First-principles data

ordered Sn0.375Ge0.625Se0.625Te0.375 (Cm), neutral selenium vacancy (site 4 of 4), 32-atom host supercell, chemical potentials taken from the elemental phases
functional: PET-OMAD-S (machine-learned potential)
remark: doubtful: it includes the strain energy of another functional's geometry
ΔEf: 2.2 eV

MoTa3 (Fm-3m), neutral molybdenum vacancy, 32-atom host supercell, Ta-rich regime
functional: DFT-r2SCAN
ΔEf: 3.6 eV

AgAu2In2Sn (P-4m2), neutral tin-on-silver antisite, 24-atom host supercell, chemical potentials taken from the elemental phases
functional: TM
remark: doubtful: it includes the strain energy of another functional's geometry
ΔEf: -0.9 eV

AgF6Pt (R-3), neutral hydrogen interstitial, 32-atom host supercell, chemical potentials taken from the elemental phases
functional: MS1
remark: doubtful: it includes the strain energy of another functional's geometry
ΔEf: -1.3 eV

Ba5Bi2P (P-1), neutral Ba vacancy (13-fold site), 32-atom cell, from the pure elements
functional: DFT-PBEsol
ΔEf: 0.8 eV

Au4Bi3In4Sb (Cm), neutral indium self-interstitial, 36-atom host supercell, chemical potentials taken from the elemental phases
functional: DFT-PBEsol
ΔEf: 1.1 eV

S4Se4Sn3Ta (P2/m), neutral selenium vacancy (next to 3 Sn), 24-atom host supercell, chemical potentials taken from the elemental phases
functional: rVV10
ΔEf: 1.3 eV

ordered Mg0.5Cd0.5S0.5Te0.5 (Pmm2), neutral cadmium vacancy, 32-atom host supercell, chemical potentials taken from the elemental phases
functional: vdW-DF2
ΔEf: 2.3 eV

Zr3Te2 (I4/mmm), neutral Zr vacancy (13-fold site), 25-atom cell, Zr-rich
functional: mBEEF
remark: doubtful: it includes the strain energy of another functional's geometry
ΔEf: 2.4 eV

Cd3ZnS4 (Amm2), neutral O interstitial, 32-atom cell, from the pure elements
functional: r2SCAN+D3(BJ)
ΔEf: -0.2 eV

Ni3Si (I4/mmm), neutral silicon vacancy, 32-atom host supercell, Ni-rich regime
functional: DFT-r2SCAN
ΔEf: 1.6 eV

Zr6MnIn2 (P-62m), neutral Zr interstitial, 27-atom cell, from the pure elements
functional: DFT-HSE06
remark: doubtful: it includes the strain energy of another functional's geometry
ΔEf: 3.1 eV

UOSe (P4/nmm), neutral Se vacancy, 24-atom cell, from the pure elements
functional: DFT-PBEsol
ΔEf: 2.8 eV

Mg5Au4Ge (P4/mmm), neutral Mg vacancy (site 2 of 3), 40-atom cell, from the pure elements
functional: DFT-PBEsol
ΔEf: 1.8 eV

ordered In0.375Ga0.625As (P1), neutral indium vacancy (site 3 of 3), 32-atom host supercell, chemical potentials taken from the elemental phases
functional: DFT-r2SCAN
remark: doubtful
ΔEf: 3.6 eV

GaIn2SSe2 (P3m1), neutral indium-on-gallium antisite (site 1 of 2), 36-atom host supercell, chemical potentials taken from the elemental phases
functional: DFT-r2SCAN
remark: doubtful: it includes the strain energy of another functional's geometry
ΔEf: 0.0 eV

CdMgS3Zn (Cm), neutral cadmium vacancy, 36-atom host supercell, chemical potentials taken from the elemental phases
functional: DFT-HSE06
remark: doubtful: it includes the strain energy of another functional's geometry
ΔEf: 5.1 eV

HfO10V2W (P4), neutral vanadium vacancy, 28-atom host supercell, chemical potentials taken from the elemental phases
functional: vdW-DF-cx
remark: doubtful: it includes the strain energy of another functional's geometry
ΔEf: 11.6 eV

ordered Ga0.5Al0.5As0.5Sb0.5 (P-4m2), neutral gallium vacancy, 32-atom host supercell, chemical potentials taken from the elemental phases
functional: r2SCAN+D3(BJ)-ATM
ΔEf: 3.0 eV

PtS4Se4Sn3 (P1), neutral selenium vacancy (site 1 of 4), 24-atom host supercell, chemical potentials taken from the elemental phases
functional: HSE06+D3(BJ)
remark: doubtful: it includes the strain energy of another functional's geometry
ΔEf: 1.8 eV

InLaSr2Te4 (P2/m), neutral lanthanum-on-strontium antisite (site 1 of 2), 32-atom host supercell, chemical potentials taken from the elemental phases
functional: MACE-MPA-0+D3(BJ) (machine-learned potential)
ΔEf: 0.1 eV

Pb3Se4Sn (Pmn2_1), neutral lead-on-selenium antisite (site 3 of 3), 32-atom host supercell, chemical potentials taken from the elemental phases
functional: DFT-PBEsol
remark: doubtful
ΔEf: 2.3 eV

AlGeTa6 (Pm-3), neutral carbon interstitial, 32-atom host supercell, chemical potentials taken from the elemental phases
functional: r2SCAN+SOC
remark: doubtful: it includes the strain energy of another functional's geometry
ΔEf: 0.9 eV

Au3BiSr2 (Fmmm), neutral bismuth vacancy, 36-atom host supercell, chemical potentials taken from the elemental phases
functional: DFT-HSE06
remark: doubtful: it includes the strain energy of another functional's geometry
ΔEf: 1.9 eV